{"formula": "NbVMoRu", "sg": "P4mm", "xc": "r2SCAN meta-GGA", "reflectance (450 nm) [%]": 59, "reflectance (550 nm) [%]": 62, "reflectance (633 nm) [%]": 63, "reflectance (650 nm) [%]": 64}